Formula & Space group & System & lab value & Method & Remark & Result \\
\hline
polar orthorhombic (Pca21) HfO2 with In on 12.5% of the cation sites and compensating vacancies on 3.12% of the O sites & - & stress-free, one quasi-random Hf28In4O62 cell, single domain, axis 1 the long one and 3 along the polarization as counted from fluorite & - & DFT-LDA & not checked against measurements & 33 component of the piezoelectric strain tensor d -2.3 pm/V; 31 component of the piezoelectric strain tensor d -1.6 pm/V; 32 component of the piezoelectric strain tensor d -1.3 pm/V; 15 component of the piezoelectric strain tensor d -0.7 pm/V; 24 component of the piezoelectric strain tensor d 7.8 pm/V; d33,f (clamped film, along c) -3.25 pm/V \\
Ir & Fm-3m, no. 225 & Al dissolved & - & optB86b-vdW on r2SCAN geometries & the same calculation in r2SCAN missed its lab check on differences between solutes & Q_vac (equilibrium, from the most stable site) 4.11 eV \\
the gas-phase dissociative electron attachment e⁻ + SnOCl2 → SnOCl + Cl⁻ & - & - & - & ωB97M-V//ωB97X-D3(BJ) & not checked against measurements & 0 K thermochemical threshold energy -0.86 eV \\
a-In–Ga–Zn–O with cation ratio In:Ga:Zn = 1:3:2 & - & O atom (bonded to 1 In and 2 Ga; 3.93 Å from the defect) at interstitial H (charge -1; as a hydroxyl; nearest metals Zn at 2.4 Å, In at 2.7 Å, In at 2.8 Å, Ga at 2.8 Å and Ga at 3.0 Å) & - & DFT (r2SCAN) & not checked against measurements; a learned potential made the glass; it may ionize in a larger cell; metals trap two of the electrons, and in HSE06 such forms are almost never as stable as charge +1; without the cell's charged background, about 0.2 eV higher per unit of positive charge; with the core hole its sign may differ & ΔEB(O 1s, initial state) with respect to the pristine-film O average -0.19 eV; change in the atom's initial-state O 1s binding energy on introducing the defect 0.14 eV \\
pair of neutral V and Cs atoms in vacuum & - & most stable electronic state found, plus sign indicates excess positive charge on the Cs side & - & scalar-relativistic r2SCAN & - & dipole moment with the atoms 2.2 Å apart 5.35 D; dipole moment with the atoms 2.4 Å apart 5.29 D; dipole moment with the atoms 2.6 Å apart 5.32 D; dipole moment with the atoms 2.8 Å apart 5.47 D \\
dissociation of adsorbed CFO into adsorbed CO and F on Ru(0001) & - & - & - & harmonic transition-state theory on r2SCAN+rVV10//rev-vdW-DF2 & the same calculation in rev-vdW-DF2 missed its lab check on barriers & 200 °C forward rate constant, log10(k/s⁻¹) 10.3; 300 °C forward rate constant, log10(k/s⁻¹) 10.7; 400 °C forward rate constant, log10(k/s⁻¹) 11.0; 300 °C reverse rate constant per site at unit coverages, log10(k/s⁻¹) -0.6 \\
InGaZnO4 in the amorphous phase & - & O atom (bonded to 1 In, 1 Ga and 2 Zn; 3.62 Å from the defect) at interstitial H (charge -1; as H on metal; nearest metals In at 1.9 Å, In at 1.9 Å, Ga at 2.8 Å, Ga at 2.8 Å and Zn at 3.2 Å) & - & LAK on r2SCAN geometries & such values missed their lab check; a learned potential made the glass; usually not the lowest form at this charge; includes a lasting rearrangement of the glass; the sign means little, as η is near 1 & nuclear quadrupole coupling constant C_Q of ¹⁷O -1.69 MHz \\
adsorbed AlI on Al/Ni-terminated NiAl(110) & - & - & - & rev-vdW-DF2 & - & adsorption-induced change in zero-point energy 0.04 eV; net adsorbate charge (Bader partitioning of the electron density) 0.65 e; ΔΦ upon adsorption (1 adsorbate per 0.94 nm²) 0.11 eV; top harmonic vibrational frequency of the adsorbed species 438 cm^-1 \\
splitting of surface-bound CH3O into surface-bound HCHO and one hydrogen adatom on the (001) face of beta-Mo2N terminated by molybdenum and nitrogen & - & - & - & harmonic transition-state theory on rev-vdW-DF2 & this method missed its lab check on barriers & 200 °C forward rate constant, log10(k/s⁻¹) 5.8; 300 °C forward rate constant, log10(k/s⁻¹) 6.9; 400 °C forward rate constant, log10(k/s⁻¹) 7.7; 300 °C reverse rate constant per site at unit coverages, log10(k/s⁻¹) 2.6 \\
amorphous WO3 slab with a surface OH density of 4.1 per nm², modeling the native oxide on tungsten & - & reaction [C2H3O2]* + Ru(EtCp)2 → EtCp* + [C2H3O2]Ru(EtCp) (Ru(EtCp)2 = bis(ethylcyclopentadienyl)ruthenium) at a full inhibitor layer of acetic acid (bound by AcOH + OH* → C2H3O2* + H2O; 3.4 per nm²), less one molecule per cell,, 10 Pa gas pressure, 1.46 nm² cell & - & transition-state theory on HSE06-D3(BJ)//r2SCAN+rVV10 & not checked against measurements; a higher saddle may lie on the way; an inhibitor lifts off the surface, over an unknown barrier; from a constrained structure, not a true saddle; its electronic state is in doubt; may be too low, as electrons probably enter the slab's coarsely sampled conduction band; one patch of a glass that a learned potential made; with estimated vibrations & log10 of net reaction events per site per second at 150 °C, disregarding competing reactions -32.9; log10 of net reaction events per site per second at 250 °C, disregarding competing reactions -26.0; log10 of net reaction events per site per second at 350 °C, disregarding competing reactions -21.3 \\
wurtzite GaN & P6_3mc, no. 186 & N-on-Ga antisite, charge -1, spin 1/2, about Cs symmetry, nucleus: Ga with 4 N at 1.91 to 1.98 Å, 3.0 Å from the atom with the most spin, mean of 2 alike & - & r2SCAN on HSE06 geometries & the isotropic part lacks core polarization; in a test radical the isotropic part was over 25% off the all-electron value & Fermi contact term for ⁶⁹Ga 68.3 MHz; anisotropic part (A∥ − a_iso)/2 of the ⁶⁹Ga hyperfine interaction 4.90 MHz \\
H-terminated Si(100)-(2×1) (one H per dimer atom) & - & band of the skeletal bend at Si bonded to C, two O and Si (mixed with the skeletal bend at CH2 bonded to two C; the lower in wavenumber of 2 such; one mode per cell) at the reacting site after the step Si-H* + Si(nPr)(OMe)3 → Si-Si(nPr)(OMe)2* + MeOH, lateral cell size 1.2 nm² & - & r2SCAN+rVV10 & the product may have lower forms; less sure, as it couples to atoms that were held & harmonic frequency 307 cm^-1; harmonic wavenumber ν̃ of the deuterated analogue (D instead of H) 279 cm^-1 \\
beta-Si3N4 & - & C substituting for N complexed with P substituting for Si, charge +1, spin 1/2, on the N site with 3 Si at a mean 1.73 Å, about Cs symmetry, nucleus: P with 3 N at 1.66 Å and 1 C at 1.74 Å, part of the defect, 1.74 Å from the atom with the most spin & - & hybrid DFT (HSE06) & - & spin density integrated over the atom's Voronoi cell 0.029 electrons; s-orbital spin population in the atom's PAW sphere -0.004 electrons; atomic p spin population ρp (PAW sphere) -0.006 electrons; atomic d spin population ρd (PAW sphere) 0.023 electrons \\
reaction chain-C6* → 2 CCC* on Al-terminated θ-CuAl2(001) & - & chain-C6: a chain of bare carbon atoms & - & rev-vdW-DF2 & not checked against measurements; the surface itself rearranges & surface reaction energy ΔE, each adsorbate in its own cell 0.41 eV \\
gas-phase dissociative ionization e⁻ + Si(CH2tBu)F3 → Si(CH2tBu)F2 + F⁺ + 2 e⁻ & - & - & - & r2SCAN-D4//ωB97X-D3(BJ) & not checked against measurements & 0 K thermochemical threshold energy 24.39 eV \\
NbSi2(10-12) surface & P6_422, no. 181 & outer planes as cut: NbSi/Si/Si/Si at depths of 0.0/0.4/0.8/0.9 Å & NbSi2 (P6222): work function 4.2 eV & optB88-vdW//rev-vdW-DF2 & not checked against measurements; the surface reconstructs far from this termination & workfunction 4.2 eV \\
clean NiSi(010) (Pnma setting, b the shortest axis) & - & Si atom (bonded to 2 H and N, and to 2 Ni and Si of the surface) of intact adsorbed SiH3(NiPr2), areal coverage of 0.89 per square nanometer & - & r2SCAN+rVV10 & the thin slab distorts; the surface is metastable, as it has a lower form & smallest bonded Si–H distance 1.48 Å; largest bonded Si–H distance 1.65 Å; bond length d(Si-N) 1.84 Å; d_min(Si_ads–Ni_surf) 2.19 Å; longest Si–Ni bond length to the surface 2.30 Å; d(Si_ads–Si_surf) 2.62 Å \\
the gas-phase dissociative electron attachment e⁻ + CH2SiH3 → SiH2CH2 + H⁻ & - & parent molecule: silylmethyl radical & - & B2GP-PLYP-D3(BJ)//ωB97X-D3(BJ) & not checked against measurements & 0 K thermochemical threshold energy 1.85 eV \\
In-Zn-O in the amorphous phase (In:Zn at. ratio 1:1) & - & In atom (bonded to 5 O; 2.75 Å from the defect) at an O vacancy holding two H (charge +2; as one H on metal and a hydroxyl; the missing O was bonded to 3 In and 1 Zn; nearest metals Zn at 1.9 Å, In at 2.2 Å, In at 2.2 Å, In at 2.7 Å and Zn at 3.3 Å) & - & HSE06 on r2SCAN geometries & such values missed their lab check, which had only other elements; a learned potential made the glass; the structure isn't a minimum in HSE06 & ¹¹⁵In C_Q 308 MHz \\
dissociation of adsorbed CH3CH2CHC into adsorbed CH3CHCHC and H on W(110) & - & - & - & r2SCAN+rVV10//rev-vdW-DF2 & the same calculation in rev-vdW-DF2 missed its lab check & forward activation barrier from the adsorbed reactant 0.30 eV \\
gas-phase reaction NH2F → NHF + H & - & - & - & a collision-limit estimate on ωB97M-V//PBE0-D3(BJ) & not checked against measurements & log10(k∞,max/s⁻¹) at 200 °C -24.9; log10(k∞,max/s⁻¹) at 300 °C -17.6; log10(k∞,max/s⁻¹) at 400 °C -12.5 \\
surface-bound SiH3SiH2SiH2 on PtSi (011) in the b < a < c axis setting, Si-terminated & - & - & - & r2SCAN+rVV10//rev-vdW-DF2 & the same calculation in rev-vdW-DF2 missed its lab check & E_f (vs. SiH4(g), H2(g)) -1.19 eV \\
baddeleyite-type HfO2 & - & Ti substituting for Hf, charge -1, spin 1/2, about C1 symmetry, nucleus: Hf with 7 O at 2.05 to 2.26 Å, 3.4 Å from the atom with the most spin & - & r2SCAN on HSE06 geometries & - & spin density integrated over the atom's Voronoi cell 0.004 electrons \\
amorphous SiO2 with 4.1 OH per nm² & - & reaction O-H* + SiH(NMe2)3 → O-Si(NMe2)3* + H2 (first ligand exchange), 1.45 nm² cell & - & rev-vdW-DF2//r2SCAN+rVV10 & not checked against measurements; includes a rearrangement after desorption; one patch of a glass that a learned potential made & energy of desorption of the volatile reaction product -0.17 eV \\